Computed values

formula; symmetry; functional; ρ [g/cc]; average nearest-neighbour interatomic distance [angstrom]; a-axis lattice constant [angstrom]; lattice constant c [angstrom]; first-shell ⟨d⟩ at the Zr site [angstrom]
Zr2Si4C3Ge3; P3m1, #156; rev-vdW-DF2; 4.616; 2.116; 3.365; 20.12; 2.103